Computed values

At the r2SCAN molecular dynamics level, the recoil ejection of Br from the surface of initially clean Al(111) surface with Br at a coverage of 1.2 × 10¹⁴ cm⁻² (kick along the outward normal to the Br atom, which has 1 Br-Al bond to the surface and is outermost, 0.83 nm² cell at 0 K, one trajectory after a recoil of 3.66 eV, the departing fragment being the kicked atoms with any ligands that hung on them, less any that have broken away) shows a magnetic moment within the departing fragment's atomic spheres (at 17.5 fs) of 0.00 μB, a magnetic moment within the departing fragment's atomic spheres (at 38.52 fs) of 0.00 μB, a magnetic moment within the departing fragment's atomic spheres (at 61.86 fs) of 0.00 μB, a magnetic moment within the departing fragment's atomic spheres (at 94.65 fs) of 0.00 μB, a magnetic moment within the departing fragment's atomic spheres (at 147.63 fs) of 0.00 μB and a magnetic moment within the departing fragment's atomic spheres (at 178.79 fs) of 0.00 μB.
According to r2SCAN molecular dynamics, the recoil ejection of HfF from the surface of amorphous HfO₂ initially with 6.7 OH per nm², after 0.8 per nm² of the OH were replaced with F (kick along the outward normal to the group HfF as a whole, which has 6 Hf-O bonds to the surface and whose Hf lies 1.67 Å below the highest atom, 1.19 nm² cell at 0 K, one trajectory after a recoil of 15.4 eV, the departing fragment being the kicked atoms with any ligands that hung on them, less any that have broken away) (remark: may be off, as the trajectory didn't conserve energy well; a learned potential made the glass) has a magnetic moment within the departing fragment's atomic spheres (at 137.63 fs) of 0.00 μB, a magnetic moment within the departing fragment's atomic spheres (at 170.62 fs) of 0.00 μB, a magnetic moment within the departing fragment's atomic spheres (at 200.13 fs) of 0.00 μB, a magnetic moment within the departing fragment's atomic spheres (at 228.26 fs) of 0.00 μB and a magnetic moment within the departing fragment's atomic spheres (at 258.12 fs) of 0.00 μB.